## TiWAl₁₀ (space group P312)
MACE-MPA-0 (machine-learned potential) results
ΔHf: -0.19 eV/atom

## SrBaRu2O6 (space group Fm-3m)
PBE results
ΔHf: -1.74 eV/atom

## Pt₃Bi₂ (space group P-3m1)
PET-OMAD-S (machine-learned potential) results
ΔHf: -0.13 eV/atom

## Bi₃SbTe₆, atomically thin sheet
PBE results
remark: doubtful: it includes the strain energy of another functional's geometry
ΔHf: -0.19 eV/atom